one Mg atom on free-standing monolayer 1T-SnS2 with two S vacancies, one in each face and as close as they can be / HSE06+rVV10 on r2SCAN+rVV10 geometries (remark: the same calculation in r2SCAN+rVV10 missed its lab check; a lower state that displaces an atom of the sheet isn't counted) / binding energy (at its deepest site, against the free atom, positive if bound): 2.38 eV / energy relative to an adatom on the pristine sheet (at its deepest site): -0.21 eV
Mo (molybdenum) [Im-3m], complex formed by two interstitial hydrogen atoms, 108-site supercell, 2.75 Å apart, sharing 1 host neighbour, each H beside 4 Mo / r²SCAN (remark: not checked against measurements) / binding energy (positive if they attract): 0.003 eV
Ru (ruthenium metal) [P6₃/mmc], N_i–P_Ru defect pair, 96-site supercell / RPBE on rescaled r2SCAN geometries (remark: not checked against measurements; the interaction reaches far, so further shells and periodic images may matter) / binding energy (of the most stable configuration found, positive if they attract): 1.082 eV
single Pb atom on S-deficient freestanding monolayer GaS, one S atom removed from the top surface / rev-vdW-DF2 on r2SCAN+rVV10 geometries (remark: the same calculation in r2SCAN+rVV10 missed its lab check) / binding energy (at its deepest site, against the free atom, positive if bound): 2.26 eV / energy relative to the free atom (at the transition state for passing through): 0.31 eV / energy relative to an adatom on the pristine sheet (at its deepest site): -1.45 eV / energy relative to an adatom on the pristine sheet (at the transition state for passing through): 1.12 eV
one In atom on free-standing pristine monolayer 1H-MoS₂, at 6% biaxial tension / r2SCAN+rVV10 (remark: this method missed its lab check) / binding energy (at its deepest site, against the free atom, positive if bound): 2.31 eV / energy relative to the free atom (at the transition state for passing through): 1.25 eV / energy relative to bulk In (at its deepest site): 0.33 eV / energy relative to bulk In (at the transition state for passing through): 3.89 eV
NiSi (nickel monosilicide) [Pnma], As_Si–C_Ni pair with C off-center, MnP type structure, 96-site supercell, 3.41 Å apart, on lattice sites 3.93 Å apart, sharing 1 host neighbour, C beside 4 Si and 1 Ni / PBEsol on rescaled r2SCAN geometries (remark: not checked against measurements; may include binding to the vacancy beside C; the interaction reaches far, so further shells and periodic images may matter) / binding energy (positive if they attract): 0.103 eV
one Ti atom adsorbed on a freestanding 1H-MoS₂ monolayer bearing one upper-surface V_S, at 2% biaxial tension / HSE06+rVV10 on r2SCAN+rVV10 geometries (remark: the same calculation in r2SCAN+rVV10 missed its lab check) / binding energy (at its deepest site, against the free atom, positive if bound): 5.28 eV / energy relative to the free atom (at the transition state for passing through): -1.79 eV / energy relative to an adatom on the pristine sheet (at its deepest site): -2.73 eV / energy relative to an adatom on the pristine sheet (at the transition state for passing through): 0.76 eV
single Zr atom on freestanding monolayer 1H-MoSe₂ with one Mo and its six coordinating Se atoms removed / r2SCAN+rVV10 (remark: this method missed its lab check; includes a lasting relaxation of the sheet; the empty opening is metastable) / binding energy (at its deepest site, against the free atom, positive if bound): 9.20 eV / energy relative to the free atom (at the transition state for passing through): -8.66 eV / energy relative to bulk Zr (at its deepest site): -3.24 eV / energy relative to bulk Zr (at the transition state for passing through): -2.70 eV / energy relative to an adatom on the pristine sheet (at its deepest site): -6.82 eV / energy relative to an adatom on the pristine sheet (at the transition state for passing through): -6.28 eV
Cu [Fm-3m], Mn-B pair (Mn on Cu's site and interstitial B), 108-site supercell, 4.07 Å apart, sharing 1 host neighbour, B beside 6 Cu / PBEsol on rescaled r2SCAN geometries (remark: not checked against measurements; the lone B has another site of nearly the same energy) / binding energy (positive if they attract): 0.001 eV
Y single atom on pristine 1H-phase MoTe₂ monolayer, free-standing / rev-vdW-DF2 on r2SCAN+rVV10 geometries (remark: the same calculation in r2SCAN+rVV10 missed its lab check; at its deepest site the atom has taken the place of one Mo, which it pushed off) / binding energy (at its deepest site, against the free atom, positive if bound): 3.03 eV
single Sc atom on freestanding 1H-WSe₂ monolayer with two adjacent Se vacancies in the top Se layer / r2SCAN+rVV10 (remark: this method missed its lab check) / binding energy (at its deepest site, against the free atom, positive if bound): 4.95 eV / energy relative to the free atom (at the transition state for passing through): -1.54 eV / energy relative to bulk Sc (at its deepest site): -0.76 eV / energy relative to bulk Sc (at the transition state for passing through): 2.65 eV / energy relative to an adatom on the pristine sheet (at its deepest site): -3.38 eV / energy relative to an adatom on the pristine sheet (at the transition state for passing through): 0.04 eV
single Hf atom on freestanding 1H-WSe₂ monolayer with two adjacent Se vacancies in the top Se layer / HSE06+rVV10 on r2SCAN+rVV10 geometries (remark: the same calculation in r2SCAN+rVV10 missed its lab check) / binding energy (at its deepest site, against the free atom, positive if bound): 6.91 eV / energy relative to the free atom (at the transition state for passing through): -2.20 eV / energy relative to an adatom on the pristine sheet (at its deepest site): -5.26 eV / energy relative to an adatom on the pristine sheet (at the transition state for passing through): -0.55 eV